## Li2Mn2Cl7 (C2/m)
r2SCAN+U+rVV10 shifted to the HSE06 gap results
RI (long-wavelength limit): 2.38
electronic contribution to the dielectric constant: 5.67
optical anisotropy Δn in the long-wavelength limit: 1.283
Δn(589 nm): 1.352
photon energy at which the direct absorption coefficient reaches 1 μm⁻¹: 0.99 eV
calculated absorption onset relative to the band gap: 0.00 eV